We ran r2SCAN meta-GGA on magnesium tantalate in Pmn2<sub>1</sub> and found that its k²_max (thickness-shear mode) is 26.3 %, its highest e<sub>31</sub>,f under substrate clamping is 4.09 C/m2 and its highest piezoelectric harvester figure of merit is 35.8 GPa.
When Sr<sub>2</sub>HfO<sub>4</sub> in I4<sub>1</sub>/acd is calculated with r2SCAN meta-GGA (remark: has imaginary modes), the lowest phonon frequency ω<sub>min</sub> (imaginary shown as negative) is -74 1/cm and the upper limit of the phonon spectrum is 831 1/cm.
We ran r2SCAN meta-GGA on Ca 2p core electrons in antiperovskite Ca<sub>3</sub>SnO in Pm-3m (reference: calcium, in space group 225) and found that its binding energy below the valence band edge is 346.06 eV, its core-level shift is -0.14 eV, its core-level shift in the initial-state approximation is -0.86 eV and its final-state part of the XPS binding energy shift is 0.72 eV.
We ran r2SCAN meta-GGA on CaMg<sub>2</sub>CrN<sub>4</sub> in Pmn2<sub>1</sub> and found that its electron polaron coupling constant α is 2.38, its electron polaron binding energy is 186 meV, its polaronic electron mass is 4.8 m_e, its Fröhlich electron-phonon coupling parameter for holes is 2.33, its h⁺ polaron binding energy is 182 meV and its m* (hole polaron) is 5.2 m_e.